First-principles data

- P substituting for Si at the (101) twin boundary in MnP-type NiSi, substituting on the most compressed Si site, one solute atom per 1.01 nm²: DFT-r2SCAN (remark: not checked against measurements) segregation energy from a substitutional site in bulk NiSi (negative if bound) -0.20 eV
- Se-site CH2 substitutional in a freestanding trigonal-prismatic (2H) WSe2 monolayer: DFT-HSE06 (remark: such sites, shapes and spins missed their lab check) net spin moment (charge 0) 0.0 μB, net spin moment (charge -1) 1 μB
- diamond cubic Si [Fd-3m, cubic], oxygen-nitrogen pair (O_i–N_Si), charge +1, Cs symmetry, local vibrational mode: the 2nd highest of 3: PBEsol at r2SCAN's lattice harmonic wavenumber (64-site cell, one k-point) 620 cm-1
- low-density non-crystalline InGaZnO4 (mass density 4.75 g/cm³), O atom (of a hydroxyl; neighbours Zn at 2.00 Å (which has 4 O), Ga at 2.17 Å (5 O), In at 2.17 Å (5 O); H at 0.977 Å; 0.98 Å from the defect) at interstitial H (charge -1; as a hydroxyl; nearest metals Zn at 2.3 Å, In at 2.6 Å, In at 2.7 Å, In at 2.8 Å and Ga at 2.9 Å): LAK ΔSCF on r2SCAN geometries (remark: a learned potential made the glass; metals trap two of the electrons, and in HSE06 such forms are almost never as stable as charge +1; includes a lasting rearrangement of the glass; without the cell's charged background, about 0.2 eV higher per unit of positive charge) core-level O 1s binding-energy shift (relative to its element's mean in the defect-free film) 1.40 eV
- polar orthorhombic (Pca21) HfO2 with La on 6.25% of the cation sites, Gd on 6.25% of the cation sites and compensating vacancies on 3.12% of the O sites, stress-free, one quasi-random Hf28La2Gd2O62 cell, uniform polarization reversal with oxygen crossing the cation planes, through Pbcm: r2SCAN+rVV10 (remark: this method missed its lab check; real films switch at far lower fields) intrinsic coercive field from the path's steepest slope (forward) 27.4 MV/cm, intrinsic coercive field from the path's steepest slope (backward) 16.7 MV/cm
- bare Cu(111), reaction Ru(EtCp)2 → C14H17Ru* + H* (by C-H scission; Ru(EtCp)2 = bis(ethylcyclopentadienyl)ruthenium) at a full inhibitor layer of methanethiol (bound by MeSH → CH3S* + ½ H2; 6.1 per nm²), 1.48 nm² cell: optB88-vdW//r2SCAN+rVV10 (remark: not checked against measurements; a surface atom is drawn up, over an unknown barrier) reaction energy (from the separated reactants to the adsorbed products) 0.52 eV
- gaseous TaH2F, name: fluorodihydridotantalum: B2GP-PLYP-D3(BJ)//ωB97X-D3(BJ) (remark: the singlet is spin-contaminated, so the true gap is probably about twice this) electronic energy of the singlet relative to the triplet 0.20 eV
- the reaction Ti(N(CH3)2)2Cl2* + AlI2* → Ti(N(CH3)2)2Cl* + AlClI2* on Al-terminated γ-TiAl(110): harmonic transition-state theory on RPBE//rev-vdW-DF2 (remark: a lower minimum lies just before the saddle) log10 of the forward rate constant in s⁻¹ (200 °C, per site at unit coverages) 8.4, log10 of the forward rate constant in s⁻¹ (300 °C, per site at unit coverages) 9.2, log10 of the forward rate constant in s⁻¹ (400 °C, per site at unit coverages) 9.8
- bcc Mo(110) / 4 atomic planes of hcp Ti(0001) / hcp Ru(0001) junction, stacking sequence from the bottom, 11:10:12 surface-cell match, coherency strain at most 3.6%, relative azimuthal rotation of close-packed rows between neighbours 0° then 28°: LAK + Landauer transport (remark: the same calculation in r2SCAN missed its lab check on sharp joins of pure metals; an idealized interface) specific resistance 2.86 fΩ m², mean electron reflection probability (incident from the lower Mo) 75.4 %, mean electron reflection probability (incident from the upper Ru) 83.5 %, Landauer conductance per area 0.2778 ×10¹⁵ S/m²
- amorphous SiO2 with 4.1×10¹⁴ OH/cm², Mo(CO)6 adsorbed, at a gas pressure of 10 Pa, in a 1.45 nm² simulation cell: transition-state theory on ωB97M-V//r2SCAN+rVV10 (remark: not checked against measurements; one patch of a glass that a learned potential made; the slab has a lower form) log10 of the equilibrium fractional coverage by the intact molecule, ignoring reactions (250 °C) -7.0
- gas-phase dissociative ionization e⁻ + SiMe2F(NHSiMe3) → SiMe2(NHSiMe3) + F⁺ + 2 e⁻: PBE0-D3(BJ)//ωB97X-D3(BJ) (remark: not checked against measurements) thermochemical threshold energy at 0 K 24.11 eV
- CH2C(C)N/MoSi2(10-11) (hexagonal phase, Si termination): rev-vdW-DF2 (remark: this method missed its lab check) formation energy (against CH4(g), NH3(g) and H2(g)) 3.55 eV
- gas-phase reaction SiH2Cl2 + (CH3)2NNH2 → SiHCl2NHN(CH3)2 + H2: PBE0-D3(BJ)//ωB97X-D3(BJ) reaction enthalpy at 298 K -64.5 kJ/mol
- bare Ru(0001) surface, reaction RuCpEt(CO)2 → C9H9O2Ru* + H* (by C-H scission; RuCpEt(CO)2 = dicarbonyl(cyclopentadienyl)(ethyl)ruthenium) at a full inhibitor layer of butanethiol (bound by BuSH → C4H9S* + ½ H2; 5.7 per nm²), less one molecule per cell,, 1.57 nm² of surface per supercell: rev-vdW-DF2//r2SCAN+rVV10 (remark: not checked against measurements; an unconfirmed saddle) transition-state energy (relative to the separated reactants) 1.08 eV, activation barrier (from the adsorbed state) 1.62 eV, shift of the transition-state energy by the inhibitor (inhibited less uninhibited surface, each at its best site) 3.61 eV
- vapor-phase ligand metathesis of Nb(CH3)3Cl2 with Si2H6 giving NbH(CH3)3Cl and SiH3SiH2Cl: ωB97X-D3(BJ) Nb-Cl distance (reacting bond in the first reactant) 2.32 Å, Nb-Cl Mayer bond order (reacting bond in the first reactant) 1.15, Hirshfeld charge on the Nb in the first reactant 0.79 e, Si-H distance (reacting bond in the second reactant) 1.49 Å, Si-H Mayer bond order (reacting bond in the second reactant) 0.95, Hirshfeld charge on the Si at the reaction site in the second reactant 0.2 e
- gaseous Mo(C6H6)(CO)2, name: (benzene)dicarbonylmolybdenum: r2SCAN-D4//ωB97X-D3(BJ) electronic energy of the triplet relative to the singlet 0.37 eV